One impact of a neutral 15 eV Ar atom on Si(100)-2×1 fully covered by Cl-Si-Si-Cl dimers (incident along the normal, aimed at a point 0.1 Å from the highest Si atom, on a line that passes 0.75 Å from Cl 1.9 Å above the top and 0.10 Å from Si at the top, slab at 0 K, at the moment of the greatest force on the projectile) was studied in RPBE on r2SCAN geometries (remark: not checked against measurements; one trajectory, not a mean), where its P.E. w.r.t. the resting slab and a non-interacting projectile equals 7.09 eV.
One impact of a neutral 15 eV He atom on bare W(100) (incident along the normal, on a line that passes 0.55 Å from W at the top and 1.49 Å from W 1.5 Å below the top, slab at 0 K, at the moment of the greatest force on the projectile) was studied in r2SCAN+rVV10 on r2SCAN geometries (remark: not checked against measurements; one trajectory, not a mean), where its P.E. w.r.t. the resting slab and a non-interacting projectile equals 11.89 eV.
Within r2SCAN+rVV10 on r2SCAN geometries, one impact of a neutral 4 eV Xe atom on bare Pt(111) (incident at 45° from the normal, on a line that passes 1.63 Å from Pt at the top and 1.95 Å from Pt at the top, slab at 0 K, at the moment of the greatest force on the projectile) (remark: not checked against measurements; one trajectory, not a mean) is found to have a P.E. w.r.t. the resting slab and a non-interacting projectile of 1.32 eV.